{"compound": "cubic Mg-Sc-Pd-Ni compound MgScPdNi", "space_group": "#216", "method": "PET-OMat-S (machine-learned potential)", "atomic volume [Å3/atom]": 16.1}
{"compound": "monoclinic Rb₃NbSe₃Te", "space_group": "#8", "system": "ordered Cm structure with 53% unlike-atom pairs", "method": "HSE06", "atomic volume [Å3/atom]": 38.6}